crystal & case & functional & remark & result \\
\hline
aqueous-phase Si-N cleavage by HF + H3PO4 in Si(NH2)3-NH2 (SiN cluster model) & 3 further explicit waters, etchant at 1 mol/L, its parts already together, associative path & ωB97M-V/SMD//B3LYP-D4 & this method missed its lab check & electronic energy ΔE of the prereaction complex referenced to the free reactants -88.1 kJ/mol; ΔE_elec of TS1 (Si-F formation) vs. separated reactants -87.3 kJ/mol; electronic energy of formation of the first intermediate (adduct) from the isolated reactants -173.2 kJ/mol; ΔE(TS2, H transfer) relative to separated reactants -165.0 kJ/mol; INT2 (adduct) electronic energy relative to infinitely separated reactants -173.9 kJ/mol; electronic energy of the third transition state relative to the separated reactants (Si-O forms and H transfer) -150.9 kJ/mol \\
the aqueous cleavage of the Si-N bond of Si(OH)3-NHSiH3 (a cluster model of silicon nitride) by HF2⁻ with NH4⁺ & 3 further explicit waters, etchant at 1 mol/L, its parts already together, associative path & ωB97M-V/SMD//B3LYP-D4 & this method missed its lab check & electronic energy ΔE of the prereaction complex referenced to the free reactants -54.0 kJ/mol; ΔE_elec of TS1 (Si-F formation) vs. separated reactants -20.5 kJ/mol; electronic energy of formation of the first intermediate (adduct) from the isolated reactants -41.4 kJ/mol; ΔE(TS2, H transfer) relative to separated reactants -28.7 kJ/mol; INT2 (adduct) electronic energy relative to infinitely separated reactants -81.6 kJ/mol; electronic energy of TS3 (Si-N bond cleavage) relative to the separated reactants -67.5 kJ/mol \\
Ge-Ge bond oxidation by ClO⁻ in water (Ge cluster model GeH2(GeH3)-GeH3) & 3 further explicit waters, etchant at 1 mol/L, one-step oxidation & ωB97M-V/SMD//B3LYP-D4 & this method missed its lab check & electronic energy ΔE of the prereaction complex referenced to the free reactants -27.3 kJ/mol; electronic energy of the transition state relative to the separated reactants (2 Ge-O bonds form, Ge-Ge breaks and O-Cl breaks) 64.8 kJ/mol; electronic energy ΔE of the product complex referenced to the free reactants -373.8 kJ/mol \\
Ge-Si bond breaking by H2O, with assistance from H3PO4, in the water-solvated Ge(SiH3)(OH)2-SiH3 cluster model of SiGe & 3 further explicit waters, etchant at 1 mol/L, direct path with no adduct & ωB97M-V/SMD//B3LYP-D4 & this method missed its lab check & electronic energy ΔE of the prereaction complex referenced to the free reactants -53.6 kJ/mol; electronic energy of the first transition state relative to the separated reactants (Ge-O forms, Ge-Si breaks and H transfer) 105.6 kJ/mol; ΔEel(INT, bond cleaved, new group on the central atom) vs. separated reactants 103.7 kJ/mol; ΔE(TS2, H transfer) relative to separated reactants 123.7 kJ/mol; electronic energy ΔE of the product complex referenced to the free reactants -65.4 kJ/mol \\
the aqueous cleavage of the Si-N bond of Si(OH)3-NH2 (a cluster model of silicon nitride) by water (helped by F⁻) & 3 further explicit waters, etchant at 1 mol/L, associative path & ωB97M-V/SMD//B3LYP-D4 & this method missed its lab check & electronic energy ΔE of the prereaction complex referenced to the free reactants -59.3 kJ/mol; ΔE_elec of TS1 (Si-O formation) vs. separated reactants -13.3 kJ/mol; adduct-intermediate electronic energy measured from the reactants at infinite separation -17.0 kJ/mol; E_elec(TS2, Si–N breaking and H transfer) − E_elec(separated reactants) 0.5 kJ/mol; electronic energy ΔE of the product complex referenced to the free reactants -107.0 kJ/mol \\
aqueous Si-O hydrolysis of low-k OSG (cluster model Si(CH3)2(OH)-OSiH3) & 3 further explicit waters, in pure water, associative path & ωB97M-V/SMD//B3LYP-D4 & this method missed its lab check & electronic energy ΔE of the prereaction complex referenced to the free reactants -33.5 kJ/mol; ΔE_elec of TS1 (Si–O formation, 2 H transfers) vs. separated reactants 74.3 kJ/mol; adduct-intermediate electronic energy measured from the reactants at infinite separation 69.5 kJ/mol; electronic energy of TS2 (Si–O bond cleavage and 2 H transfers) relative to separated reactants 77.3 kJ/mol; electronic energy ΔE of the product complex referenced to the free reactants -21.2 kJ/mol \\
aqueous cleavage of the Si-O bond of Si(CH3)3-OSi(OH)3 (a cluster model of a silylated oxide or low-k film) by water (helped by NH3) & 3 further explicit waters, etchant at 1 mol/L, direct path with no adduct & ωB97M-V/SMD//B3LYP-D4 & this method missed its lab check & electronic energy ΔE of the prereaction complex referenced to the free reactants -54.6 kJ/mol; electronic energy of the transition state relative to the separated reactants (Si-O forms, Si-O breaks and H transfer) 26.8 kJ/mol; electronic energy ΔE of the product complex referenced to the free reactants -40.7 kJ/mol \\
Si-N cleavage reaction in the SiN_x wet etch by aqueous HF (model cluster Si(NH2)3-NHSiH3) & 3 further explicit waters, etchant at 1 mol/L, associative path & ωB97M-V/SMD//B3LYP-D4 & this method missed its lab check & electronic energy ΔE of the prereaction complex referenced to the free reactants -64.2 kJ/mol; ΔE_elec of TS1 (Si-F formation) vs. separated reactants -58.9 kJ/mol; electronic energy of formation of the first intermediate (adduct) from the isolated reactants -117.5 kJ/mol; ΔE(TS2, H transfer) relative to separated reactants -55.9 kJ/mol; INT2 (adduct) electronic energy relative to infinitely separated reactants -57.1 kJ/mol; electronic energy of the third saddle point (H transfer) relative to the separated-reactant limit -49.7 kJ/mol \\
aqueous cleavage of the Si-O bond of Si(CH2NH2)(OH)2-OSiH3 (a cluster model of a low-k film or a silane's monolayer) by acid hydrolysis with H3O⁺ & 3 further explicit waters, etchant at 1 mol/L, associative path & ωB97M-V/SMD//B3LYP-D4 & this method missed its lab check & electronic energy ΔE of the prereaction complex referenced to the free reactants -128.9 kJ/mol; ΔE_elec of TS1 (Si–O formation, 2 H transfers) vs. separated reactants -66.6 kJ/mol; adduct-intermediate electronic energy measured from the reactants at infinite separation -70.2 kJ/mol; E_elec(TS2, Si–O breaking and H transfer) − E_elec(separated reactants) -62.2 kJ/mol; electronic energy ΔE of the product complex referenced to the free reactants -112.4 kJ/mol \\
aqueous cleavage of the Si-O bond of Si(CH3)3-OSi(OH)3 (a cluster model of a silylated oxide or low-k film) by HF with H3PO4 & 3 further explicit waters, etchant at 1 mol/L, its parts already together, direct path with no adduct & ωB97M-V/SMD//B3LYP-D4 & this method missed its lab check & electronic energy ΔE of the prereaction complex referenced to the free reactants -55.8 kJ/mol; electronic energy of the transition state relative to the separated reactants (Si-F forms, Si-O breaks and 2 H transfers) 30.3 kJ/mol; electronic energy ΔE of the product complex referenced to the free reactants -55.1 kJ/mol \\
the aqueous cleavage of the Si-N bond of Si(NH2)2F-NH2 (a cluster model of silicon nitride) by HF2⁻ & 3 further explicit waters, etchant at 1 mol/L, associative path & ωB97M-V/SMD//B3LYP-D4 & this method missed its lab check & electronic energy ΔE of the prereaction complex referenced to the free reactants -42.3 kJ/mol; ΔE_elec of TS1 (Si-F formation) vs. separated reactants -28.3 kJ/mol; electronic energy of formation of the first intermediate (adduct) from the isolated reactants -109.7 kJ/mol; INT2 (adduct) electronic energy relative to infinitely separated reactants -109.5 kJ/mol; electronic energy ΔE of the second TS (rupture of the Si–N bond) measured from the separated reactants -64.4 kJ/mol; electronic energy ΔE of the product complex referenced to the free reactants -151.7 kJ/mol \\
the aqueous cleavage of the Si-C bond of Si(OH)3-CH3 (a cluster model of a low-k organosilicate) by OH⁻ with N(CH3)4⁺ & 3 further explicit waters, etchant at 1 mol/L, its parts already together, associative path & ωB97M-V/SMD//B3LYP-D4 & this method missed its lab check & electronic energy ΔE of the prereaction complex referenced to the free reactants -78.6 kJ/mol; ΔE_elec of TS1 (Si-O formation) vs. separated reactants -19.5 kJ/mol; adduct-intermediate electronic energy measured from the reactants at infinite separation -44.7 kJ/mol; E_elec(TS2, Si–C breaking and H transfer) − E_elec(separated reactants) 47.6 kJ/mol; electronic energy ΔE of the product complex referenced to the free reactants -160.9 kJ/mol \\
aqueous cleavage of the Si-N bond of Si(NH2)-NH at a corner of the cage Si4(NH)6, whose other corners bear H (a cluster model of silicon nitride) by acid hydrolysis with H3O⁺ & 3 further explicit waters, etchant at 1 mol/L, associative path & ωB97M-V/SMD//B3LYP-D4 & this method missed its lab check & electronic energy ΔE of the prereaction complex referenced to the free reactants -84.1 kJ/mol; ΔE_elec of TS1 (Si-O formation) vs. separated reactants -77.8 kJ/mol; adduct-intermediate electronic energy measured from the reactants at infinite separation -98.3 kJ/mol; electronic energy ΔE of the second TS (rupture of the Si–N bond) measured from the separated reactants -88.8 kJ/mol; electronic energy ΔE of the product complex referenced to the free reactants -224.4 kJ/mol \\
aqueous cleavage of the Si-C bond of Si(OH)3-C2H5 (a cluster model of a low-k film, as made or after a plasma) by F⁻ & 3 further explicit waters, etchant at 1 mol/L, associative path & ωB97M-V/SMD//B3LYP-D4 & this method missed its lab check & electronic energy ΔE of the prereaction complex referenced to the free reactants -60.9 kJ/mol; ΔE_elec of TS1 (Si-F formation) vs. separated reactants -15.8 kJ/mol; adduct-intermediate electronic energy measured from the reactants at infinite separation -30.0 kJ/mol; E_elec(TS2, Si–C breaking and H transfer) − E_elec(separated reactants) 105.3 kJ/mol; electronic energy ΔE of the product complex referenced to the free reactants -131.1 kJ/mol \\
Si-Ge bond breaking by H2O, with assistance from HF, in the water-solvated Si(GeH3)(OH)2-GeH3 cluster model of SiGe & 3 further explicit waters, etchant at 1 mol/L, direct path with no adduct & ωB97M-V/SMD//B3LYP-D4 & this method missed its lab check & electronic energy ΔE of the prereaction complex referenced to the free reactants -42.8 kJ/mol; electronic energy of the first transition state relative to the separated reactants (Si-O forms, Si-Ge breaks and H transfer) 23.9 kJ/mol; ΔEel(INT, bond cleaved, new group on the central atom) vs. separated reactants 8.8 kJ/mol; electronic energy of the second saddle point (2 H transferred) relative to the separated-reactant asymptote 25.4 kJ/mol; electronic energy ΔE of the product complex referenced to the free reactants -123.3 kJ/mol \\
aqueous cleavage of the Zr-O bond of Zr(OH)3-OSi(OH)3 (a cluster model of a silicate of Zr) by acid hydrolysis with H3O⁺ & 3 further explicit waters, etchant at 1 mol/L, hydrolysis & ωB97M-V/SMD//B3LYP-D4 & this method missed its lab check; includes the metal's uptake of water; the metal may hold too few waters; forms with a further bridge, which can be much lower, were left out & electronic energy ΔE of the prereaction complex referenced to the free reactants -145.5 kJ/mol; ΔE‡ for Zr–O cleavage relative to separated reactants -83.9 kJ/mol; electronic energy ΔE of the product complex referenced to the free reactants -116.4 kJ/mol \\
Si-Si bond scission by OH⁻(aq) at the SiH2-SiH2 unit of cyclo-SiH2(SiH2)5 (a molecular model of a-Si) & 3 further explicit waters, etchant at 1 mol/L, associative path & ωB97M-V/SMD//B3LYP-D4 & this method missed its lab check & electronic energy ΔE of the prereaction complex referenced to the free reactants -23.9 kJ/mol; ΔE_elec of TS1 (Si-O formation) vs. separated reactants -19.2 kJ/mol; electronic energy of formation of the first intermediate (adduct) from the isolated reactants -41.5 kJ/mol; electronic energy at the second saddle point (breaking Si···Si bond) with the separated reactants taken as zero -16.2 kJ/mol; electronic energy of IM2 (bond cleaved, new group attached to the centre) with respect to the isolated reactants -42.0 kJ/mol; electronic energy of the third saddle point (H transfer) relative to the separated-reactant limit -25.2 kJ/mol \\
breaking in water of the silicon–oxygen bond of SiF3-OSi(OH)3, a cluster mimicking SiO2, by NH2OH binding through its own oxygen & 3 further explicit waters, etchant at 1 mol/L, associative path & ωB97M-V/SMD//B3LYP-D4 & this method missed its lab check & electronic energy ΔE of the prereaction complex referenced to the free reactants -55.4 kJ/mol; electronic energy of the first transition structure (Si–O formation accompanied by H transfer) measured from the reactants at infinite separation -53.6 kJ/mol; electronic energy of formation of the first intermediate (adduct) from the isolated reactants -100.4 kJ/mol; ΔE‡_elec (separated reactants → TS2, Si–O bond formation) -78.9 kJ/mol; INT2 (adduct) electronic energy relative to infinitely separated reactants -102.6 kJ/mol; electronic energy of the third transition state relative to the separated reactants (Si-O breaks and 2 H transfers) -54.2 kJ/mol \\
the aqueous cleavage of the P-O bond of PO(OH)2-OSi(OH)3 (a cluster model of phosphosilicate glass) by OH⁻ & 3 further explicit waters, etchant at 1 mol/L, direct path with no adduct & ωB97M-V/SMD//B3LYP-D4 & this method missed its lab check & electronic energy ΔE of the prereaction complex referenced to the free reactants -179.7 kJ/mol; electronic energy of the transition state relative to the separated reactants (P-O forms, P-O breaks and H transfer) -43.1 kJ/mol; electronic energy ΔE of the product complex referenced to the free reactants -177.2 kJ/mol \\
the aqueous cleavage of the Ge-Ge bond of GeH(GeH3)(OH)-GeH3 (a cluster model of germanium) by HF2⁻ & 3 further explicit waters, etchant at 1 mol/L, direct path with no adduct & ωB97M-V/SMD//B3LYP-D4 & this method missed its lab check & electronic energy ΔE of the prereaction complex referenced to the free reactants -42.4 kJ/mol; electronic energy of the first transition state relative to the separated reactants (Ge-F forms and Ge-Ge breaks) 55.6 kJ/mol; ΔEel(INT, bond cleaved, new group on the central atom) vs. separated reactants 57.0 kJ/mol; electronic energy of the second saddle point (2 H transferred) relative to the separated-reactant asymptote 76.3 kJ/mol; electronic energy ΔE of the product complex referenced to the free reactants -53.7 kJ/mol \\
Si–O bond cleavage in Si(OSiH3)F2-OSiH3 (a cluster model of SiO2) by OH⁻ in aqueous solution & 3 further explicit waters, etchant at 1 mol/L, associative path & ωB97M-V/SMD//B3LYP-D4 & this method missed its lab check & electronic energy ΔE of the prereaction complex referenced to the free reactants -35.6 kJ/mol; electronic energy of the first transition structure (Si–O formation accompanied by H transfer) measured from the reactants at infinite separation -30.3 kJ/mol; adduct-intermediate electronic energy measured from the reactants at infinite separation -140.8 kJ/mol; electronic energy ΔE of the second TS (rupture of the Si–O bond) measured from the separated reactants -74.4 kJ/mol; electronic energy ΔE of the product complex referenced to the free reactants -130.2 kJ/mol \\
HF attack on a Ga(OH)2(H2O)-PH2 cluster representing GaP with Ga–P bond rupture in aqueous medium & 4 further explicit waters, etchant at 1 mol/L, a path on which the metal first binds the new group & ωB97M-V/SMD//B3LYP-D4 & this method missed its lab check; includes the metal's uptake of water; the metal may hold too few waters & electronic energy ΔE of the prereaction complex referenced to the free reactants -85.9 kJ/mol; electronic energy of the first transition state relative to the separated reactants (H transfer) -14.3 kJ/mol; electronic energy of the first intermediate relative to the separated reactants (with the bond whole and no new group other than water on the metal) -36.2 kJ/mol; ΔE‡_elec (separated reactants → TS2, Ga–F bond formation) -28.2 kJ/mol; electronic energy of IM2 (uncleaved, with a new non-water group attached to the metal) relative to the sum of the isolated reactant energies -78.1 kJ/mol; electronic energy of TS3 (Ga-P bond cleavage) relative to the separated reactants -79.6 kJ/mol \\
the aqueous cleavage of the Si-N bond of SiH(NH2)2-NHSiH3 (a cluster model of hydrogen-rich nitride or polysilazane) by HF with H3O⁺ & 3 further explicit waters, etchant at 1 mol/L, its parts already together, associative path & ωB97M-V/SMD//B3LYP-D4 & this method missed its lab check & electronic energy ΔE of the prereaction complex referenced to the free reactants -94.7 kJ/mol; ΔE_elec of TS1 (Si–F formation, 4 H transfers) vs. separated reactants -90.0 kJ/mol; electronic energy of formation of the first intermediate (adduct) from the isolated reactants -186.9 kJ/mol; ΔE‡_elec (separated reactants → TS2, Si–O bond formation) -159.7 kJ/mol; INT2 (adduct) electronic energy relative to infinitely separated reactants -187.1 kJ/mol; electronic energy of TS3 (3 H transfers) relative to the separated reactants -160.1 kJ/mol \\
splitting of Si(OH)3-OH at its Si-O bond by HCl with water as the solvent & 3 further explicit waters, etchant at 1 mol/L, its parts already together, associative path & ωB97M-V/SMD//B3LYP-D4 & this method missed its lab check & electronic energy ΔE of the prereaction complex referenced to the free reactants -47.6 kJ/mol; ΔE_elec of TS1 (Si–Cl formation, 2 H transfers) vs. separated reactants -3.0 kJ/mol; adduct-intermediate electronic energy measured from the reactants at infinite separation -7.5 kJ/mol; electronic energy ΔE of the second TS (rupture of the Si–O bond) measured from the separated reactants 12.2 kJ/mol; electronic energy ΔE of the product complex referenced to the free reactants -12.3 kJ/mol \\